{"compound": "bond scission of adsorbed CHC(O)O that gives CC(O)O* and H* on iridium (100)", "method": "rev-vdW-DF2", "remark": "this method missed its lab check", "activation barrier from the adsorbed reactant [eV]": 1.05}
{"compound": "reaction HCOOH* → HCOO* + H* on Ru(10-15) precovered with 1.2 DMBD per nm²", "system": "1.69 nm² cell, dmbd: 2,3-dimethylbutadiene", "method": "RPBE//rev-vdW-DF2", "remark": "an adsorbed state may be short-lived", "activation barrier from the adsorbed reactant [eV]": 0.30}
{"compound": "elementary step CH3CH2OH(ad) → CH2CH2OH(ad) + H(ad) on acac-modified Rh(111) (ligand density 1.9 nm⁻²)", "system": "1.57 nm² cell, acac: acetylacetonate", "method": "r2SCAN+rVV10//rev-vdW-DF2", "remark": "the same calculation in rev-vdW-DF2 missed its lab check on clean surfaces' barriers; the slab's lower magnetic state isn't used", "activation barrier from the adsorbed reactant [eV]": 0.68, "reverse activation barrier from the separately adsorbed products [eV]": 0.75}